Calculated properties

HSEsol gives Sr2Zn3Sn6 (Cmcm) a calculated band gap of 0.0 eV.

r²SCAN predicts that the (201) surface of Ca5Ni3 (C2/m) (no spin) has a surface energy of 0.5 J/m2.

learned potential, on a structure that it relaxed and DFT didn't gives a Cu₂P₂Zr(101̄1) slab (#164) an adsorption energy of H by a learned potential, on a structure that it relaxed and DFT didn't of 0.71 eV, an adsorption energy of S by a learned potential, on a structure that it relaxed and DFT didn't of -0.44 eV and an adsorption energy of H less that of S by a learned potential, on a structure that it relaxed and DFT didn't of 1.15 eV.

the RPA on formation and cohesion (on r²SCAN's orbitals) gives Fe₅Rh₃ (#229) a cohesive energy by the RPA of 4.99 eV per atom and a formation energy by the RPA of -0.232 eV per atom.

r²SCAN+U gives O₆PbTi₂ (#12) a volume of 12 Å³/atom.

r²SCAN+U predicts that Cu₂FeI₄ (#121) has a largest atomic moment of 3.59 μB, a magnetisation of 0.00 T and a lead of parallel spins over the best other order of -2 meV per magnetic atom.

r²SCAN gives a fcc Ni(100) slab a surface energy of 2.6 J/m2. Experiment gives Ni (Fm-3m) a mean surface energy of 2.28 J/m².

r²SCAN predicts that Co₂In₄SbZr₄ (#10) has an energy of formation of -0.4 eV/atom.